Calculated properties

formula & case & method & remark & result \\
\hline
ZrRh$_3$/ZnO(0001) & - & r²SCAN with HSE06 band edges & this method failed its lab check & E$_c$ − E$_F$ at the interface -0.86 eV; E$_F$ − E$_v$ at the interface 3.35 eV \\
ScPt on AlN(10-10) & - & r²SCAN with HSE06 band edges & this method failed its lab check & E$_c$ − E$_F$ at the interface 2.28 eV; E$_F$ − E$_v$ at the interface 3.33 eV \\
hexagonal Ru(0001) deposited on trigonal Ge$_2$Sb$_2$Te$_5$(0001) & - & r²SCAN+rVV10 & - & minimum interfacial distance 2.57 angstrom; dipole-induced potential shift at the interface 0.67 eV \\
substitutional Si on the Ga site at the Pt(001)/GaAs(001) interface & impurity sheet density 1.56×10¹⁴ cm⁻² & HSE06 & a lone dopant may differ; an idealized interface; the same calculation in r2SCAN failed its lab check on Si and Ge & energy difference ΔE (Ga site in the bulk-like region of GaAs minus main interfacial site) 1.93 eV; energy to move the dopant from the main interface site to the Ga site in the third atomic layer of GaAs 0.84 eV; energy on the Ga site in the first atomic layer of GaAs relative to the main interface site 0.00 eV \\
TiN(001) on top of Sn-terminated orthorhombic perovskite-structured SrSnO$_3$(010) & - & r²SCAN+rVV10 & - & equilibrium interfacial distance d$_0$ 2.11 angstrom \\
CdSTe (Te fraction 0.625)/Cd$_{0.0625}$Mg$_{0.9375}$Se$_{0.375}$Te$_{0.625}$ heterostructure, strained to CdS$_{0.375}$Te$_{0.625}$ (001) & - & HSE06 + SOC & - & conduction band offset E$_c$(Cd$_{0.0625}$Mg$_{0.9375}$Se$_{0.375}$Te$_{0.625}$) − E$_c$(CdS$_{0.375}$Te$_{0.625}$) 1.038 eV; valence band offset E$_v$(CdS$_{0.375}$Te$_{0.625}$) − E$_v$(Cd$_{0.0625}$Mg$_{0.9375}$Se$_{0.375}$Te$_{0.625}$) 0.465 eV; calculated band gap of CdS$_{0.375}$Te$_{0.625}$ 1.218 eV; calculated band gap of Cd$_{0.0625}$Mg$_{0.9375}$Se$_{0.375}$Te$_{0.625}$ 2.721 eV \\
Cu(111) on YF3(111) (β-YF3 structure) & - & r²SCAN+rVV10 with HSE06 band edges & - & E$_c$ − E$_F$ at the interface 4.27 eV \\
MgZnO (Mg fraction 0.375)/ZnO heterostructure, strained to In$_{0.3125}$Al$_{0.6875}$N (0001) & - & HSE06 + SOC & - & conduction band offset E$_c$(ZnO) − E$_c$(Mg$_{0.375}$Zn$_{0.625}$O) -0.541 eV; calculated band gap of Mg$_{0.375}$Zn$_{0.625}$O 3.340 eV; calculated band gap of ZnO 2.475 eV \\
vertical antimonene/PtTe$_2$ heterostructure of monolayers & - & HSE06 with r²SCAN's spin-orbit shift & - & calculated band gap of PtTe$_2$ 0.646 eV; calculated band gap of antimonene 1.466 eV \\
P-3m1 PtTe2(0001) on Pnma SrGd2O4(001) & - & r²SCAN+rVV10 & this method failed a lab check: work of separation & interfacial work of separation 0.49 J/m2 \\
tetragonal MnAl(001) deposited on cubic InP(100) & - & r²SCAN+rVV10 & - & minimum interfacial distance 2.34 angstrom; dipole-induced potential shift at the interface -0.29 eV \\
crystalline Ta3NbN4 on amorphous HfO2 with 2 O/nm² between them & - & r²SCAN with HSE06 band edges & a learned potential made the glass; doubtful & E$_F$ − E$_v$ at the interface 3.828 eV \\
vertical MoTe$_2$/In2Se3-tet heterostructure of monolayers & - & r²SCAN+rVV10 & - & binding energy E$_b$ 14.31 meV Å⁻²; interlayer distance d 3.702 angstrom; interface dipole (ID) -0.039 eV \\
cubic YIr$_2$(111) deposited on monoclinic Pt$_3$Si(110) & - & r²SCAN+rVV10 & - & interfacial work of separation 4.42 J/m2; minimum interfacial distance 2.36 angstrom; Φ(YIr$_2$) − Φ(Pt$_3$Si) -1.68 eV \\
hexagonal Hf(0001) deposited on rhombohedral CdCl$_2$(0001) & - & r²SCAN+rVV10 & this method failed a lab check: work of separation & interfacial work of separation 1.67 J/m2 \\
cubic RuSi(110)/rhombohedral RbDyS$_2$(10$\bar{1}$1) stack & - & r²SCAN+rVV10 with HSE06 band edges & 4f levels left out & valence band offset E$_v$(RuSi) − E$_v$(RbDyS$_2$) 2.05 eV; conduction band offset E$_c$(RuSi) − E$_c$(RbDyS$_2$) -0.40 eV \\